DFT results

## AlGaAs2 in Cm, (010) surface, 17.9 Å film
r²SCAN results
electron affinity: 3.8 eV

## Pt2GeSi in Pmma, (100) surface, 7.5 Å film
GGA-PBE results
density of states within about 0.2 eV of the Fermi level: 0.287 states/eV per atom

## ClZr, substitutional S impurity at the Cl site in a sheet, 5.56% S doping
GGA-PBEsol results
density of states within about 0.4 eV of the Fermi level: 0.195 states/eV per atom

## ordered Ba0.5Sr0.5Hf0.5Ti0.5O3 in F-43m, neutral Sr-on-Ba antisite, periodic cell with 40 atoms
GGA-PBE results
mean outward shift of the defect site's first shell of neighbours: -0.030 Å
largest shift of a host atom: 0.030 Å